{"compound": "monoclinic hafnium dioxide", "space_group": "P2_1/c", "system": "Li_Hf, net spin 1 μB at charge 0 and 0 μB at charge -1", "method": "hybrid DFT (HSE06)", "remark": "such barriers missed their lab check, and real ones can be far lower", "classical capture barrier from the configuration-coordinate curves (electron capture at charge 0) [eV]": 1.27}